Calculated properties

compound, space group, case, method, remark, result
Ga2BP3, #156, -, PET-OMat-S (machine-learned potential), -, isotropic shear modulus μ (Hill approximation) 59.26 GPa; Young's modulus (Voigt–Reuss–Hill average) 146.9 GPa; elastic constant C11 168.4 GPa; elastic constant C12 50.78 GPa; elastic constant C13 48.21 GPa; elastic constant C33 221.0 GPa
La3In2, #71, -1.2% (010) biaxial strain, BLYP, doubtful: it relaxed to a cell whose proportions differ from the given one's by over 8%, volume per atom 34.9 Å³/atom